Crystal & Space group & Case & Functional & Remark & Formation energy [eV per atom] \\
\hline
MgMnTe2 & P-4m2 & - & r²SCAN+rVV10 & - & -0.8 \\
TiPd$_{2}$Ag & Fm-3m & - & MS2 & doubtful: it includes the strain energy of another functional's geometry & -0.4 \\
AlB$_{5}$N$_{6}$ & P3m1 & - & PBE+D3(BJ) & - & -0.8 \\
Na$_{2}$Mn$_{2}$Ga$_{2}$O$_{7}$ & P-3m1 & - & PBE+U & - & -1.7 \\
BaNaZn$_{2}$Ge$_{2}$ & P-6m2 & - & MACE-MPA-0 (machine-learned potential) & doubtful: it relaxed to a cell whose proportions differ from the given one's by over 8% & -0.3 \\
BaSrHfZrO$_{6}$ & F-43m & - & DFT-PBE & doubtful: it includes the strain energy of another functional's geometry & -3.3 \\
CdZnSn$_{2}$O$_{6}$ & R3 & - & DFT-PBEsol & - & -1.5 \\
GeSi$_{9}$ & I-4m2 & - & DFT-PBEsol & - & 0.0 \\
AgGaOSe & Pmm2 & - & MACE-MPA-0 (machine-learned potential) & doubtful: it includes the strain energy of another functional's geometry & -0.5 \\
ZrNbO$_{4}$ & P2$_{1}$/m & - & SCAN & doubtful: it includes the strain energy of another functional's geometry & -3.2 \\
CaPbNb$_{2}$O$_{6}$ & P4mm & - & DFT-PBEsol & - & -2.5 \\
TaW2TiSe8 & Pmm2 & - & optB88-vdW & doubtful: it includes the strain energy of another functional's geometry & -0.7 \\
Fe$_{2}$NO$_{5}$ & I4$_{1}$/amd & - & DFT-PBEsol & - & -0.6 \\
Ge$_{2}$Ga$_{2}$Te$_{5}$ & R3m & - & rev-vdW-DF2 & - & -0.2 \\
cadmium(II) bromide & - & sheet & SevenNet-l3i5 (machine-learned potential) & - & -1.0 \\
parascandolaite (potassium magnesium trifluoride) & - & - & SevenNet-l3i5 (machine-learned potential) & - & -3.3 \\